First-principles data

We ran DFT (r2SCAN) on monoclinic praseodymium phosphide PrP5 (P21/m) and found that its nearest-neighbour P–P distance is 2.16 Å and its Pr–P nearest-neighbor distance is 3.05 Å. When CaFe2O4-type Al2MgO4 is calculated with DFT (r2SCAN), the elastic compliance S11 at 0 K is 3.46 1/TPa, the elastic compliance S22 at 0 K is 2.11 1/TPa, the elastic compliance S33 at 0 K is 2.66 1/TPa, the elastic compliance S12 at 0 K is -0.48 1/TPa, the elastic compliance S13 at 0 K is -1.06 1/TPa and the elastic compliance S23 at 0 K is -0.17 1/TPa. We ran r2SCAN + spin-orbit coupling on holes in hexagonal Ca4OCl6 (P63mc) (remark: The holes are so heavy that they may hop rather than move in bands, which the calculation assumes) and found that its largest ratio of power factor to scattering time at room temperature is 5.4 ×10¹⁰ W/(m K² s), its largest ratio of power factor to scattering time at 600 K is 6.8 ×10¹⁰ W/(m K² s) and its largest ratio of power factor to scattering time at 900 K is 6.5 ×10¹⁰ W/(m K² s). We ran r2SCAN+rVV10 and r2SCAN on Ga4GeSb2Te (I-42m) and found that its maximum thickness-shear electromechanical coupling coefficient k² is 1.4 %, its maximum effective transverse piezoelectric coefficient e_31,f is 0.30 C/m2 and its maximum piezoelectric energy-harvesting figure of merit (FOM) is 0.6 GPa. When cubic rubidium yttrium plutonium oxide Rb2YPuO6 (Fm-3m) (300 K) is calculated with DFT (r2SCAN), the median MFP of heat-carrying phonons is 30 nm, the median group speed of heat-conducting phonon modes is 2.5 km s⁻¹ and the median heat-carrier lifetime is 12 ps. When triclinic ZrNa2Ge2O7 (P-1) (300 K) is calculated with DFT (r2SCAN), the lattice thermal conductivity κ_L in the a direction is 1.8 W/m·K, the phonon thermal conductivity along b is 1.5 W/m·K and the κ_L,c is 1.7 W/m·K. We ran r2SCAN+rVV10 and HSE06 on monoclinic C6H4CuN6O4 (C2/m) and found that its centre of the most intense infrared absorption band is 1301 cm^-1, its I_IR of the strongest band is 1006 km/mol, its combined IR intensity of all vibrational modes is 5712 km/mol and its maximum polar-mode LO frequency ω_LO is 3276 cm^-1. When cubic titanium rhodium boride Ti2Rh6B (Fm-3m) is calculated with DFT (r2SCAN), the plasma energy ħω_p is 4.6 eV, the ⟨v_F²⟩^(1/2) is 0.45 ×10⁶ m/s, the logarithmic average phonon frequency ω_log is 19 meV, the ħω̄_2 is 23 meV, the electron-phonon coupling constant λ times mean square phonon energy is 160 meV² and the phonon energy at which the cumulative electron-phonon coupling λ(ω) reaches half its total is 19 meV.